Simulation summary

Ti3HfC2N2 (No. 65) was studied in GGA-PBEsol, where its bulk resistivity at room temperature equals 18 μΩ·cm.
Within HSE, intermetallic Ca2Rh3Cd (No. 166) is found to have a calculated E_g of 0.0 eV.
Zn4S2SeTe (Pm) (+0.8% uniaxial strain along [100]) was studied in GGA-PBEsol, where its frequency of the lowest Γ-point optical mode (negative values denote imaginary frequencies) equals 46.54 cm^-1.
Lu2PdAg (P4/mmm) was studied in HSE03, where its density of states within about 0.2 eV of the Fermi energy equals 0.467 states/eV per atom, its shear modulus (VRH average) equals 35.73 GPa, its Young's modulus (Voigt–Reuss–Hill average) equals 93.82 GPa, its elastic stiffness coefficient c11 equals 140.1 GPa, its elastic stiffness coefficient c12 equals 53.54 GPa and its elastic stiffness coefficient c13 equals 62.62 GPa.
Within HSE03, CaLa2Te3 (calcium lanthanum telluride) (No. 164) (sheared by +3.6% between the [0001] and [1-100] axes) is found to have a frequency of the lowest Γ-point optical mode (negative values denote imaginary frequencies) of 67.63 cm^-1.
Within GGA-PBEsol, Mg2WAu3 (P4/mmm) is found to have a K_0 of 134 GPa.
Within vdW-DF-cx, AuSnSb (gold tin antimonide) (No. 156) (under an applied pressure of 1.5 GPa) (remark: without LO-TO splitting) is found to have a top zone-centre optical mode of 138 cm^-1.
Within DFT-LDA, intermetallic Hf3TaRh2 (No. 123) is found to have a density of states within about 0.2 eV of the Fermi energy of 0.656 states/eV per atom.